Simulation summary

Crystal & Space group & Case & Method & Result \\
\hline
hexagonal Pt₂Co₃Re₃ & No. 187 & strained +2.25% in shear between [112̄0] and [0001] & MACE-MPA-0 (machine-learned potential) & E(ε) − E(0) 2.061 meV per atom; shearing stress (τ) 2.169 GPa \\
cubic AlCuNi₃ & No. 198 & - & PBE & net magnetic moment μ 0.0 μB per atom \\
trigonal Ta₅NbC₆ & No. 164 & - & revTPSS & density of electronic states g(E) within roughly 0.4 eV on either side of the Fermi level 0.321 states/eV per atom \\
trigonal Zr₂HfO₆ & No. 164 & P = 2 GPa & PBE & V/N 11 A^3/atom \\
trigonal ordered Ga₀.₅Al₀.₅Sb & No. 156 & - & PBE0 & calculated smallest direct gap 1.258 eV \\
rhombohedral Cd₂PCl & No. 160 & - & PET-OMat-S (machine-learned potential) & C44 5.21 GPa \\
monoclinic PtHfS₂Se₂ & No. 6 & strained +4.5% in shear between [010] and [100] & PBE+D3(BJ) & avg. NN distance rNN 2.476 Å; shortest bond length from S to its first coordination sphere 2.411 Å; d_max from S to its first coordination shell 2.581 Å \\
rhombohedral SnMgCSe & No. 160 & -2.4% axial strain in the [112̄0] direction & rSCAN & E(ε) − E(0) 3.361 meV per atom; tension-positive uniaxial stress -2.125 GPa \\